amorphous SiO2 surface with an OH density of 4.1 nm⁻², bis(ethylcyclopentadienyl)ruthenium adsorbed on a full inhibitor layer of octylphosphonic acid (bound by OctPO3H2 + OH* → PC8H18O3* + H2O; 4.1 per nm²), less one molecule per cell,, A = 1.45 nm², P = 10 Pa
functional: transition-state theory on optB88-vdW//r2SCAN+rVV10
remark: not checked against measurements; one patch of a glass that a learned potential made; the reference layer relaxed to a lower form; the slab has a lower form; with estimated vibrations
log10 of the equilibrium fractional coverage by the intact molecule at 250 °C, ignoring reactions: -5.5

amorphous HfO2 surface with an OH density of 6.7 nm⁻², reaction HfCl4 → HfCl3* + Cl* at a full inhibitor layer of 1,3-dimethylimidazol-2-ylidene (bound by IMe + H* → C5H9N2*; 0.8 per nm²), A = 1.19 nm², P = 10 Pa
functional: transition-state theory on ωB97M-V//r2SCAN+rVV10
remark: not checked against measurements; from a constrained structure, not a true saddle; in the adsorbed product the ligand only bridges to the surface; no saddle was found; one patch of a glass that a learned potential made; the product can fall back, so it assumes a further step that takes 1 s; with estimated vibrations
log10 of the net rate per site in s⁻¹ at 150 °C, for this reaction in the absence of competing ones: -3.8
log10 of the net rate per site in s⁻¹ at 250 °C, for this reaction in the absence of competing ones: -2.9
log10 of the net rate per site in s⁻¹ at 350 °C, for this reaction in the absence of competing ones: -2.3

bare TiN(100) slab, reaction [C4H9S]* + SiH3(NSi2H6) → NSi2H6* + [C4H9S]SiH3 at a full inhibitor layer of butanethiol (bound by BuSH → C4H9S* + ½ H2; 5.6 per nm²), A = 1.78 nm², P = 10 Pa
functional: transition-state theory on r2SCAN+rVV10
remark: not checked against measurements; from a constrained structure, not a true saddle; the final products' energy is unknown; the reference layer relaxed to a lower form; with estimated vibrations
log10 of the net rate per site in s⁻¹ at 150 °C, for this reaction in the absence of competing ones: -54.6
log10 of the net rate per site in s⁻¹ at 250 °C, for this reaction in the absence of competing ones: -44.8
log10 of the net rate per site in s⁻¹ at 350 °C, for this reaction in the absence of competing ones: -38.2

bare Cu(111), reaction HfCp(OMe)3 → Hf(C5H5)(OMe)2* + OMe* (HfCp(OMe)3 = (cyclopentadienyl)trimethoxohafnium) at a full inhibitor layer of aniline (bound by aniline → C6H6N* + ½ H2; 5.4 per nm²), 1.48 nm² cell
functional: rev-vdW-DF2//r2SCAN+rVV10
remark: not checked against measurements; a structure isn't fully relaxed; a surface atom is drawn up, over an unknown barrier; from a constrained structure, not a true saddle
saddle-point energy relative to the isolated reactants: 2.67 eV
transition-state energy relative to the adsorbed state: 3.13 eV
increase in TS energy caused by the inhibitor, relative to the uninhibited surface, each at its best site: 2.84 eV

clean (0001) surface of ruthenium, reaction [C4H9S]* + AlH3(NMe3) → H* + [C4H9S]AlH2(NMe3) (AlH3(NMe3) = trihydrido(trimethylamine)aluminium) at a full inhibitor layer of butanethiol (bound by BuSH → C4H9S* + ½ H2; 5.7 per nm²), surface cell area 1.57 nm²
functional: r2SCAN+rVV10
remark: not checked against measurements; other bonds change too
energy of the adsorbed products relative to the separated reactants: 0.73 eV
reaction energy between isolated reactants and isolated products: 0.90 eV

W(110), with half a layer of O in threefold hollows (2×1), bis(ethylcyclopentadienyl)ruthenium adsorbed on a full inhibitor layer of aniline (bound by aniline → C6H6N* + ½ H2; 3.5 per nm²), 1.70 nm² cell, gas at 10 Pa
functional: transition-state theory on r2SCAN+rVV10
remark: not checked against measurements; with estimated vibrations
log10 of the equilibrium fractional coverage by the intact molecule at 250 °C, ignoring reactions: -9.7